Task: estimate the r2SCAN+rVV10 result for Ag₃Sn₂GeTe₆ (space group C2/m, #12).
Answer: states at the Fermi level per eV per atom of its element (Te 5p) 0.29